First-principles data

crystal & space group & case & theory & remark & ∫(ρ↑ − ρ↓) dV over the atom's Voronoi cell [electrons] \\
\hline
diamond cubic Si & Fd-3m & In on Si's site next to interstitial C, charge 0, spin 1/2, about Cs symmetry, nucleus: In with 5 Si at 2.54 to 3.02 Å, part of the defect, 3.92 Å from the atom with the most spin & PBEsol on HSE06 geometries & sensitive to the k-mesh & 0.007 \\